graphite (C) (space group P63/mmc), sheet, 1 layer
functional: r2SCAN+rVV10
average nearest-neighbour interatomic distance: 1.418 angstrom
distance between the outermost atomic planes: 0.000 angstrom
lattice parameter a: 2.455 angstrom

V₂TaNbAs₄Br₄, sheet
functional: DFT-PBEsol
ΔHf: -0.38 eV per atom

GaB6As (space group C2), neutral B vacancy (site 3 of 12), 32-atom cell, from the pure elements
functional: DFT-r2SCAN
defect formation energy: 2.29 eV

Fe₂PtPd(110) surface (space group Pmmm), 8.7 Å thin film
functional: DFT-PBEsol
electron work function: 5.02 eV

HfSSe (space group P3m1), sheet, N = 2 layers
functional: PBE0@PBE
calculated energy gap: 2.12 eV

Li7Mg (space group P-6m2), Ag substituting for Mg, 1 in 6
functional: DFT-PBEsol
ΔE_sub: -0.25 eV

Mg₂SnSiO₆ (space group R3)
functional: RPBE
CBM effective mass: 0.38 mₑ

TaWSe4 (space group P-6m2), P substituting for Se (next to 3 Ta), 1 in 16
functional: SevenNet-0 (machine-learned potential)
remark: doubtful: it includes the strain energy of another functional's geometry
ΔE_sub: 0.39 eV

InAlSb2 (space group P-4m2), Si substituting for Al, under -2.25% of biaxial strain in the (001) plane, 1 in 8
functional: DFT-PBEsol
lattice parameter a: 4.372 angstrom
c lattice constant: 6.546 angstrom
average bond length at the dopant site (4 nearest neighbors): 2.624 angstrom
change in average atomic volume: 0.748 %

Ge₂P₂Te (space group P3̄m1)
functional: DFT (LDA)
electronic density of states near the Fermi level (within about 0.2 eV): 0.417 states/eV per atom

Hf2ZrS6 (space group C2/m), sheet, 1 layer
functional: PET-OMAD-S+D3(BJ) (machine-learned potential)
ΔHf: -1.56 eV per atom

WMo3S8 (space group Pmm2), neutral S vacancy (site 3 of 4), 24-atom cell, from the pure elements
functional: r2SCAN+rVV10
remark: doubtful: it includes the strain energy of another functional's geometry
defect formation energy: 3.43 eV